BiSbTe3 in P2/m, interstitial As, an ordered alloy | HSE06 hybrid DFT | distance from the As atom to its nearest neighbour, Te (charge +3): 2.66 Å | distance from the As atom to its nearest neighbour, Te (charge -1): 2.57 Å